DFT results

1. the product complex of the gas-phase ligand exchange Ir(acac)(CO)2 + SiH3N(CH3)2 → Ir(N(CH3)2)(CO)2 + SiH3OC(CH3)(CHC(CH3)(O)), singlet; acac: acetylacetonate: ωB97X-D3(BJ) ΔS with respect to the free reactants at 298 K and 1 bar -173.4 J/(mol K), sum of Hirshfeld atomic charges Σq over the fragment from reactant 1 0.11 e
2. the reactant complex of the gas-phase silylation RhCl(PF3)2 + SiH2Cl2 → Rh(SiHCl2)(PF3)2 + HCl, singlet: ωB97X-D3(BJ) ΔS with respect to the free reactants at 298 K and 1 bar -174.6 J/(mol K), Rh···H separation in the additional bonding contact between the reactants 1.63 Å, Mayer bond order of the extra rhodium–hydrogen bond connecting the two reactant fragments 0.59, sum of Hirshfeld atomic charges Σq over the fragment from reactant 1 0.09 e